Within r2SCAN+rVV10, a lone Ni ad-atom on W(100) (remark: the slab's magnetism may be an artefact) is found to have a distance to the closest W atom at the transition state for the easiest surface hop of 2.38 Å, a height above the topmost atom of the clean surface at the saddle point of the lowest-barrier hop of 1.78 Å, a Bader charge at the transition state for the most favourable hop of -0.39 e and an unsigned Hirshfeld spin moment of the adatom in the transition state for the easiest hop of 0.03 μ_B.